With DFT-r2SCAN, we obtain for triclinic copper zirconate (CuZrO3) (space group P-1) a largest site-resolved magnetic moment of 0.60 Bohr magnetons and a lowest energy among non-FM spin configurations, referenced to FM of -50 meV per magnetic atom.
With r²SCAN+rVV10, we obtain for tetragonal Bi1 Cu1 O4 Ti1 (space group P4mm) a magnetization M of 0.0 μB/atom.
With r²SCAN+DMFT at 600 K, paramagnetic, we obtain for CuCo2O4 (space group I41/amd) (double counting: following, kelvin: 600) a charge gap of the paramagnetic DMFT solution of 2.2 eV, a largest long-lived local moment along one axis in paramagnetic DMFT of 0.90 Bohr magnetons and a max. local √⟨m_z²⟩ (DMFT) of 0.97 Bohr magnetons. In the lab, CuCo2O4 (spinel, Fd-3m) shows an optical gap of 1.38 eV (powder, direct transition, 32 nm crystallites, diffuse reflectance).
With vdW-DF-cx, we obtain for SiTe2 (space group P-3m1) a mass density of 5.85 g/cm³, an energy relative to competing phases of 44 meV atom⁻¹ and an electronic density of states at the Fermi level N(E_F) of 0.55 per eV per atom. Measurements on SiTe2 (CdI2 type, P-3m1) find a density of 4.39 g/cm³ (pycnometry).
Calculations on tetragonal Ca1 Mn2 P2 (space group I4/mmm) with r²SCAN+rVV10 yield a mass density of 3.92 g/cm³, an energy relative to competing phases of 62 meV atom⁻¹ and an atomization energy per atom of 4.18 eV/atom.
Calculations on monoclinic Nb1 O4 Os1 (space group Pc) with DFT-r2SCAN yield a mass density of 8.59 g/cm³, an atomization energy per atom of 6.33 eV/atom and an electronic density of states at the Fermi level N(E_F) of 0.074 per eV per atom.
With DFT-PBEsol, we obtain for Ti2VRu6SnGe2 (space group I4/mmm) a volume of 14 Å^3/atom.
Calculations on triclinic Ba1 Fe2 O8 P2 (space group P1) with r²SCAN+U yield a bulk modulus of 75 GPa.
With DFT-r2SCAN, we obtain for BaLa5Ga3 (space group P1) (remark: the magnetic order is undecided) a magnetization M of 0.1 μB/atom.
Calculations on hexagonal Fe3 Li1 Ni3 P3 Si1 (space group P-6m2) with DFT-r2SCAN yield a mass density of 6.09 g/cm³, an energy relative to competing phases of 90 meV atom⁻¹, an atomization energy per atom of 4.46 eV/atom and an electronic density of states at the Fermi level N(E_F) of 0.38 per eV per atom.
Calculations on Cr9Te (space group P-3m1) with r²SCAN+rVV10 yield an enthalpy of formation of 0.0 eV/atom.
Calculations on BaCaSn4 (space group R-3m) with DFT-r2SCAN yield a volume of 34 Å^3/atom.
Calculations on triclinic C26H26O2N10S14 (space group P-1) with r²SCAN+D4 yield a shear elastic modulus of 3 GPa and a Young's modulus E of 9 GPa.
Calculations on Bi2CoSnO6 (space group P-1) with r²SCAN+U+rVV10 yield a magnetization M of 0.0 μB/atom.
Calculations on the (103) facet of tetragonal B3 Mn4 V1 (space group I4/mcm) with DFT-r2SCAN yield a γ_surf of 2.6 J m-2.
With DFT-HSE06, we obtain for orthorhombic Ba3 Cr1 O12 Rb1 Ru2 Ti1 (space group Cmme) a calculated band gap of 0.9 eV.